crystal  symmetry  functional  result  experimental value
tetragonal GeSc2Se2Te2  I-4m2, tetragonal  DFT (r2SCAN)  density 5.135 g/cm³; mean distance to the nearest neighbour 2.797 Å; lattice constant a 5.670 Å; lattice constant c 11.58 Å; mean distance from the Sc site to its 6 nearest neighbours 2.823 Å  -
ZrSnO4  Pmn21  DFT (PBE)  density 5.891 g/cm³; mean distance to the nearest neighbour 2.096 Å; lattice constant a 3.252 Å; lattice constant b 9.744 Å; lattice constant c 4.874 Å; mean distance from the Zr site to its 6 nearest neighbours 2.114 Å  -
3C-SiC  -  rVV10  density 3.139 g/cm³; mean distance to the nearest neighbour 1.903 Å; lattice constant a 4.394 Å; shortest distance from Si to another atom 1.903 Å  density = 3.15 g/cm³ (beta, single crystal), a = 4.37 Å (zincblende)
rhombohedral IrRuSi4  R-3m, rhombohedral  DFT (PBEsol)  density 7.481 g/cm³; mean distance to the nearest neighbour 2.457 Å; lattice constant a 3.831 Å; lattice constant c 21.26 Å; mean distance from the Ir site to its 8 nearest neighbours 2.468 Å  -